At the PBEsol on HSE06 geometries level, a N–Ge defect pair (N_{O}–Ge_{Ga}) in β-gallium oxide (C2/m) (charge +1, spin 1/2, on the Ga site with 4 O at a mean 1.84 Å and the O site with 3 Ga at a mean 1.87 Å, about C1 symmetry, nucleus: Ga with 4 O at 1.82 to 1.87 Å, 3.39 Å from the atom with the most spin) shows a ⁶⁹Ga quadrupolar coupling constant C_Q of -16.5 MHz and a net spin within the atom's Voronoi cell of -0.001 electrons.
At the PBEsol on HSE06 geometries level, a Sc–As defect pair (Sc_{Ga}–As_{N}) in wurtzite gallium nitride (charge +2, spin 1, about Cs symmetry, nucleus: Ga with 4 N at 1.95 to 1.96 Å, 3.51 Å from the atom with the most spin) shows a ⁶⁹Ga quadrupolar coupling constant C_Q of -2.25 MHz and a net spin within the atom's Voronoi cell of 0.001 electrons.